crystal  system  method  remark  result
bare molybdenum(110)  reaction MoO2Cl2 → MoOCl2* + O* at a full inhibitor layer of pyridine (bound by pyridine → C5H4N* + ½ H2; 4.6 per nm²), 1.54 nm² cell  r²SCAN+rVV10  other bonds change too; the inhibitors move aside, over an unknown barrier  shorter reacting Mo-O distance at the transition state 2.11 angstrom; max of the two reacting Mo-O distances at the TS 2.99 angstrom
a-SiO₂ (4.1 OH/nm²)  reaction Mo(MeCp)(CO)2(NO) → Mo(MeCp)(CO)(NO)* + CO (Mo(MeCp)(CO)2(NO) = dicarbonyl(methylcyclopentadienyl)(nitrosyl)molybdenum) at a full inhibitor layer of (dimethylamino)trimethylsilane (bound by SiMe3(NMe2) + H* → SiC3H9* + C2H7N; 2.8 per nm²), 1.45 nm² cell  r²SCAN+rVV10  one patch of a glass that a learned potential made; the slab has a lower form  TS bond length of the reacting Mo–O pair 2.46 angstrom; TS bond length of the reacting Mo–C pair 3.19 angstrom
pristine NiSi(010) in the Pnma setting, where b is the smallest lattice parameter  reaction MoO2Cl2 → MoOCl2* + O* at a full inhibitor layer of aniline (bound by aniline → C6H6N* + H*; 2.7 per nm²), 1.13 nm² cell  r²SCAN+rVV10  the slab has a lower form  TS bond length of the reacting Mo–O pair 2.45 angstrom; TS bond length of the reacting Mo–Si pair 2.83 angstrom; TS bond length of the reacting O–Si pair 1.75 angstrom
amorphous Al2O3 with 7.2 OH per nm²  reaction MoCl5 → MoCl4* + Cl* at a full inhibitor layer of (dimethylamino)dimethyl(3,3,3-trifluoropropyl)silane (bound by SiMe2(C2H4CF3)(NMe2) + H* → SiC5H10F3* + C2H7N; 1.8 per nm²), 1.11 nm² cell  r²SCAN+rVV10  an unconfirmed saddle; one patch of a glass that a learned potential made; other bonds change too; the slab has a lower form  TS bond length of the reacting Mo–O pair 1.94 angstrom; TS bond length of the reacting Cl–Al pair 2.38 angstrom; TS bond length of the reacting Mo–Cl pair 2.51 angstrom; TS bond length of the reacting O–Al pair 2.06 angstrom
a-Si₃N₄ with an areal density of 4.3 per nm² for NH₂ and 4.3 per nm² for NH  reaction [C2H3O2]* + MoCp2H2 → H* + [C2H3O2]MoH(C5H5)2 (MoCp2H2 = bis(cyclopentadienyl)dihydridomolybdenum) at a full inhibitor layer of acetic acid (bound by AcOH + NH2* → C2H3O2* + NH3; 4.3 per nm²), less one molecule per cell,, 1.16 nm² cell  r²SCAN+rVV10  an unconfirmed saddle; one patch of a glass that a learned potential made; the slab has a lower form  TS bond length of the reacting Mo–O pair 2.71 angstrom; TS bond length of the reacting H–Si pair 1.53 angstrom; TS bond length of the reacting Mo–H pair 2.40 angstrom; TS bond length of the reacting O–Si pair 2.03 angstrom
bare (100) face of TiN  reaction [CH3O]* + Mo(cht)(CO)3 → [CH3O]Mo(cht)(CO)2* + CO (Mo(cht)(CO)3 = tricarbonyl(cycloheptatriene)molybdenum) at a full inhibitor layer of trimethoxy(propyl)silane (bound by Si(nPr)(OMe)3 → SiC5H13O2* + CH3O*; 1.7 per nm²), less one molecule per cell,, 1.78 nm² cell  r²SCAN+rVV10  a spectator ligand has slipped on or left its metal; an unconfirmed saddle  TS bond length of the reacting Mo–O pair 3.11 angstrom; TS bond length of the reacting Mo–C pair 2.37 angstrom